Calculated properties

crystal, case, method, remark, average ion-clamped dielectric constant ε∞
dual cation-doped m-ZrO2 (P21/c) with Y on 12.5% and Ce on 6.25% of cation sites and charge-compensating vacancies on 3.12% of O sites, "stress-free, one quasi-random Zr26Y4Ce2O62 cell", r2SCAN+rVV10, not checked against measurements, 4.79
polar orthorhombic ZrO2 (space group Pca2_1) with 3.12% of the cations replaced by Ge and 3.12% by Ti, "stress-free, one quasi-random Zr30GeTiO64 cell", DFT (LDA), not checked against measurements, 5.54
"Zr-doped monoclinic HfO2 (P21/c, 75% of cation sites) with the dopants successively filling adjacent cation planes perpendicular to the a axis of the polar phase", "stress-free, Zr24Hf8O64 cell", DFT-PBEsol, not checked against measurements, 5.22
Pca21-phase HfO2 doped with 6.25% Gd and 3.12% Si (cation-site basis) and containing 1.56% compensating O vacancies (O-site basis), "stress-free, one quasi-random Hf29Gd2SiO63 cell", r2SCAN+rVV10, not checked against measurements, 4.63
polar orthorhombic (Pca21) HfO2 with Nb on 12.5% of the cation sites and N on 6.25% of the anion sites, "stress-free, one quasi-random Hf28Nb4O60N4 cell", r2SCAN+rVV10, not checked against measurements, 5.19
t-Hf0.5Zr0.5O2 (P42/nmc) with 6.25% N on the anion sites and 3.12% compensating O vacancies (per O site), "stress-free, one quasi-random Hf16Zr16O58N4 cell", DFT-HSE06, "not checked against measurements; the tetragonal cell is distorted, and is tetragonal only on average; the cell is held, and may deform if free", 4.76
tetragonal (P42/nmc) HfO2 with In on 6.25% of the cation sites and compensating vacancies on 1.56% of the O sites, "stress-free, one quasi-random Hf30In2O63 cell", DFT-r2SCAN, "not checked against measurements; the tetragonal cell is distorted, and is tetragonal only on average", 4.67
sub-stoichiometric tetragonal Hf0.25Zr0.75O2 (P42/nmc) with 1.56% uncompensated vacancies on O sites, "stress-free, one quasi-random Zr24Hf8O63 cell", r2SCAN+rVV10, not checked against measurements, 5.21
Al-doped tetragonal (P42/nmc) ZrO2 with Al on 6.25% of cation sites and compensating vacancies on 1.56% of O sites, "clamped to the polar phase's (001) plane at -1% biaxial strain, in its own lowest orientation, one quasi-random Zr30Al2O63 cell", r2SCAN+rVV10, not checked against measurements, 4.96
dual cation-doped m-ZrO2 (P21/c) with Al on 6.25% and Gd on 6.25% of cation sites and charge-compensating vacancies on 3.12% of O sites, "stress-free, one quasi-random Zr28Al2Gd2O62 cell", DFT-HSE06, not checked against measurements, 4.34
Sn-doped monoclinic ZrO2 (P21/c) with 12.5% of cation sites substituted, "stress-free, one quasi-random Zr28Sn4O64 cell", r2SCAN+rVV10, not checked against measurements, 4.83
In-doped monoclinic ZrO2 (P21/c) with In on 12.5% of cation sites and charge-compensating vacancies on 3.12% of O sites, "stress-free, one quasi-random Zr28In4O62 cell", DFT-PBEsol, not checked against measurements, 5.15